Task: estimate the PET-MAD-S 1.6 (machine-learned potential) result for Ta$_{8}$W (I4/mmm) (shear strain of +3.6% between the [100] and [001] directions).
Answer: E(ε) − E(0) 3.832 meV/atom and shearing stress (τ) 1.922 GPa

Q: What does r²SCAN+D3(BJ) give for 3R-Lu$_{2}$CCl$_{2}$ (uniaxial [1-100] strain of -2%)?
A: The E(ε) − E(0) is 4.312 meV/atom and the uniaxial stress σ (positive in tension) is -3.267 GPa.

Task: estimate the r²SCAN result for Mg$_{2}$Ir$_{2}$Ga$_{3}$ (C2/m) ((001) biaxial strain, ε = -1.2%) (remark: doubtful).
Answer: E(ε) − E(0) 2.360 meV/atom

Q: What does MACE-MPA-0 (machine-learned potential) give for Ti$_{3}$W$_{3}$Al$_{2}$C$_{4}$ (P3m1) (uniaxial [0001] strain of +0.8%)?
A: The E(ε) − E(0) is 0.876 meV/atom and the uniaxial stress σ (positive in tension) is 2.873 GPa.

Q: What does PET-OMat-S (machine-learned potential) give for Zr$_{4}$Ir$_{2}$Co (R-3m) (+2% (0001) biaxial strain, out-of-plane dimension fixed)?
A: The E(ε) − E(0) is 15.15 meV/atom and the mean in-plane normal stress in the tension-positive convention is 6.014 GPa.

Task: estimate the PET-OMAD-S (machine-learned potential) result for Sc8Cd3Ag (C2/m) (+2.25% shear strain between [010] and [100]).
Answer: E(ε) − E(0) 1.009 meV/atom and shearing stress (τ) 0.659 GPa

Q: What does PBEsol give for Ga3Al3P4N2 (P3m1) (-3.6% biaxial strain in the (11-20) plane)?
A: The E(ε) − E(0) is 31.03 meV/atom and the mean in-plane normal stress in the tension-positive convention is -8.422 GPa.

Q: What does r²SCAN give for Ba$_{2}$LaNbO$_{6}$ (C2/m) (uniaxial [010] strain of -1.5%)?
A: The E(ε) − E(0) is 1.804 meV/atom and the uniaxial stress σ (positive in tension) is -2.222 GPa.

Task: estimate the MACE-MPA-0 (machine-learned potential) result for MgLa$_{2}$CrO$_{6}$ (R-3) ((0001) biaxial strain, ε = +1.6%).
Answer: E(ε) − E(0) 6.141 meV/atom and mean in-plane normal stress in the tension-positive convention 4.984 GPa

Task: estimate the GFN1-xTB (tight binding) result for B2PAs (P3m1) (+1.2% biaxial strain in the (0001) plane).
Answer: E(ε) − E(0) 4.580 meV/atom and mean in-plane normal stress in the tension-positive convention 4.754 GPa

Q: What does PET-OMat-S (machine-learned potential) give for LaCuAg$_{3}$Si$_{2}$ (Amm2) ((001) biaxial strain, ε = +1.5%)?
A: The E(ε) − E(0) is 2.483 meV/atom and the mean in-plane normal stress in the tension-positive convention is 1.382 GPa.

Task: estimate the PBEsol result for post-perovskite Fe$_{2}$O$_{3}$ (Cmcm) (+2.4% (010) biaxial strain, out-of-plane dimension fixed) (remark: doubtful).
Answer: E(ε) − E(0) 15.30 meV/atom and mean in-plane normal stress in the tension-positive convention 11.25 GPa

Task: estimate the LDA result for CrFe$_{5}$Al$_{2}$ (I4/mmm) (uniaxial [001] strain of -1.2%).
Answer: E(ε) − E(0) 0.901 meV/atom and uniaxial stress σ (positive in tension) -2.308 GPa

Q: What does MACE-MPA-0 (machine-learned potential) give for δ-Al3Ni2 (P-3m1) (+0.75% shear strain between [1-100] and [0001])?
A: The E(ε) − E(0) is 0.214 meV/atom and the shearing stress (τ) is 0.663 GPa.

Task: estimate the PET-OMat-S (machine-learned potential) result for Ag$_{4}$CuIn$_{3}$ (P3m1) ((11-20) biaxial strain, ε = -0.8%).
Answer: E(ε) − E(0) 0.546 meV/atom and mean in-plane normal stress in the tension-positive convention -0.534 GPa

Q: What does r²SCAN give for AcCd$_{2}$BiO$_{6}$ (R3) ((0001) biaxial strain, ε = -2.4%)?
A: The E(ε) − E(0) is 12.29 meV/atom and the mean in-plane normal stress in the tension-positive convention is -5.238 GPa.

Task: estimate the PET-OMat-S (machine-learned potential) result for TiCrIrZn (F-43m) (-3% uniaxial strain along [001], other dimensions held).
Answer: E(ε) − E(0) 10.74 meV/atom and uniaxial stress σ (positive in tension) -8.240 GPa

Q: What does PET-OMat-S (machine-learned potential) give for Mg$_{3}$Nb$_{6}$O$_{11}$ (P-3m1) ((10-10) biaxial strain, ε = +1.5%)?
A: The E(ε) − E(0) is 5.430 meV/atom and the mean in-plane normal stress in the tension-positive convention is 4.646 GPa.

Q: What does PET-OMAD-S (machine-learned potential) give for La$_{3}$LuBiSb$_{3}$ (Amm2) (+1.5% (001) biaxial strain, out-of-plane dimension fixed) (remark: doubtful: it relaxed to a cell whose proportions differ from the given one's by over 8%)?
A: The E(ε) − E(0) is 5.310 meV/atom and the mean in-plane normal stress in the tension-positive convention is 1.670 GPa.

Task: estimate the PET-OMat-S (machine-learned potential) result for KHg4Bi3 (P4/mmm) (-1.5% biaxial strain in the (001) plane).
Answer: E(ε) − E(0) 1.445 meV/atom and mean in-plane normal stress in the tension-positive convention -0.410 GPa

Q: What does PBEsol give for CaAgSb (Pnma) (+0.5% biaxial strain in the (001) plane)?
A: The E(ε) − E(0) is 0.261 meV/atom and the mean in-plane normal stress in the tension-positive convention is 0.444 GPa.

Task: estimate the PBEsol result for LaAlS$_{3}$ (R-3c) (uniaxial [1-100] strain of +1.5%).
Answer: E(ε) − E(0) 1.124 meV/atom and uniaxial stress σ (positive in tension) 1.220 GPa

Q: What does HSE06 give for SrCaPd2Al4Si2 (C2) (-2.4% biaxial strain in the (100) plane) (remark: doubtful)?
A: The E(ε) − E(0) is 11.45 meV/atom.

Task: estimate the PET-OMat-S (machine-learned potential) result for α-TeO$_{2}$ (P4$_{1}$2$_{1}$2) ((001) biaxial strain, ε = +1%).
Answer: E(ε) − E(0) 0.632 meV/atom and mean in-plane normal stress in the tension-positive convention 0.630 GPa